θ-CuGa2 (P4/mmm), Cu and Ga on each other's sites, charge: 0 | r2SCAN | site-exchange energy for two neighboring atoms: 0.85 eV
monoclinic Ba5CrN5 (C2/m, no. 12), Ba–Cr exchange defect, charge: 0 | r2SCAN+rVV10 (remark: ends as another defect, in which an exchanged atom lies far from the site that it was given) | site-exchange energy for two neighboring atoms: 5.76 eV
monoclinic HgCd2Se3 (Cc, no. 9), Cd–Hg exchange defect, charge: 0 | r2SCAN+rVV10 | site-exchange energy for two neighboring atoms: -0.01 eV
Rb2BaCr2O8 (R-3m), Ba and Rb on each other's sites, charge: 0 | r2SCAN | site-exchange energy for two neighboring atoms: 0.27 eV
orthorhombic MoP2 (Cmc2_1, no. 36), Mo–P exchange defect, charge: 0 | r2SCAN | site-exchange energy for two neighboring atoms: 4.74 eV
triclinic Sr2Cu(HSeO3)2(SeO3)2 (P-1, no. 2), Cu–Sr exchange defect, charge: 0 | r2SCAN | site-exchange energy for two neighboring atoms: 3.00 eV
triclinic La4Cu6MnS10 (P-1, no. 2), Cu–Mn exchange defect, charge: 0 | r2SCAN (remark: ends as another defect, in which an exchanged atom lies far from the site that it was given) | site-exchange energy for two neighboring atoms: 0.57 eV
triclinic perovskite BiNiO3, Bi–Ni exchange defect, charge: 0 | r2SCAN+U | site-exchange energy for two neighboring atoms: 1.90 eV
rhombohedral Lu3ScO6 (R-3, no. 148), Lu–Sc exchange defect, charge: 0 | r2SCAN | site-exchange energy for two neighboring atoms: 0.35 eV
alpha-P3N5 (C2/c), N and P on each other's sites, charge: 0 | r2SCAN (remark: ends as another defect, in which an exchanged atom lies far from the site that it was given) | site-exchange energy for two neighboring atoms: 7.48 eV
Heusler Pd2HfSn (Fm-3m), Hf and Pd on each other's sites, charge: 0 | r2SCAN | site-exchange energy for two neighboring atoms: 1.73 eV
hexagonal NbB2, B–Nb exchange defect, charge: 0 | r2SCAN | site-exchange energy for two neighboring atoms: 8.97 eV
Tb2BiO2 (I4/mmm), Bi and Tb on each other's sites, charge: 0 | r2SCAN | site-exchange energy for two neighboring atoms: 7.96 eV
tetragonal Mg2TiIr5B2 (P4/mbm, no. 127), Mg–Ti exchange defect, charge: 0 | r2SCAN | site-exchange energy for two neighboring atoms: 0.16 eV
κ-Zr9Mo4O3, Mo–Zr exchange defect, charge: 0 | r2SCAN | site-exchange energy for two neighboring atoms: 2.11 eV
CaIrO3 (Pnma), Ca and Ir on each other's sites, charge: 0 | r2SCAN | site-exchange energy for two neighboring atoms: 2.43 eV
Cu2MgSiTe4 (I-42m), Cu and Mg on each other's sites, charge: 0 | r2SCAN+rVV10 | site-exchange energy for two neighboring atoms: 0.28 eV
tetragonal Sr3TiVO7 (I4mm, no. 107), Ti–V exchange defect, charge: 0 | r2SCAN+U | site-exchange energy for two neighboring atoms: -0.21 eV
rhombohedral Ba2CaB6O12 (R-3, no. 148), Ba–Ca exchange defect, charge: 0 | r2SCAN | site-exchange energy for two neighboring atoms: 1.48 eV
orthorhombic Sc3RuSi3 (Pnma, no. 62), Ru–Si exchange defect, charge: 0 | r2SCAN | site-exchange energy for two neighboring atoms: 1.83 eV
orthorhombic ordered NiGe0.5Si0.5 (Pmn2_1, no. 31), Ge–Si exchange defect, charge: 0 | r2SCAN | site-exchange energy for two neighboring atoms: 0.06 eV
columbite-type MgV2O6 (Pbcn), Mg and V on each other's sites, charge: 0 | r2SCAN | site-exchange energy for two neighboring atoms: 1.76 eV
tetragonal InO (I4/mmm, no. 139), In–O exchange defect, charge: 0 | r2SCAN (remark: ends as another defect, in which an exchanged atom lies far from the site that it was given) | site-exchange energy for two neighboring atoms: 6.96 eV
orthorhombic CaGa2O4 (Pna2_1, no. 33), Ca–Ga exchange defect, charge: 0 | r2SCAN | site-exchange energy for two neighboring atoms: 2.15 eV